r2SCAN, from the Fermi surface run on AlB2-type ThNi2 finished: average plasma frequency = 4.62 eV
r2SCAN run on SrNdAlGeO6 (R3), (11-20) surface finished: γ_surf = 1.53 J/m2
r2SCAN run on RhIrP (No. 225) finished: heat of formation = -0.67 eV atom⁻¹
r2SCAN run on Ca17CuMo6O35F (No. 1), (1 -1 2) surface finished: γ_surf = 0.99 J/m2
HSE06 run on Hf3ZrO8 (C2/c) finished: calculated VBM–CBM gap = 5.93 eV
r2SCAN run on Rb2HfO3 (Cmcm), interstitial He finished: change in total magnetization of the cell upon insertion of one He atom = 0.00 μB
HSE06 run on ZnSeO4 (I-4) finished: calculated VBM–CBM gap = 5.40 eV
r2SCAN+rVV10 run on GaCH3Te (P312) finished: density = 3.68 g/cm³, ΔE vs. competing phases = 19 meV/atom, cohesion energy = 3.65 eV atom⁻¹